Simulation summary

CdO(0001) slab (space group P63/mmc), film 7.1 angstroms in thickness by HSE06 -> calculated direct band gap 1.721 eV; vs measured: bulk CdO (rock salt, Fm-3m): smallest direct gap 2.3 eV
Pb2O3(001) slab (space group P21/c), film 14.4 angstroms in thickness by HISS -> CBM depth below vacuum 4.2 eV
MgZrPdAg (space group F-43m), neutral silver-on-zirconium antisite (Ag_Zr), 32-atom host supercell by HSE12 -> average DOS within approximately ±0.4 eV of the Fermi level 0.486 states/eV per atom
CaC12 (space group P6/mmm) by rev-vdW-DF2 -> average DOS within approximately ±0.4 eV of the Fermi level 0.185 states/eV per atom